Calculated properties

formula  theory  remark  ΔE_seg (reference: most stable solute site in bulk Mo, negative = segregation favored) [eV]
Zn diffusion along the symmetrical [1-10] tilt boundary (Σ = 3, (111) boundary plane) in body-centred cubic Mo  RPBE  the same calculation in r2SCAN missed its lab check  -0.45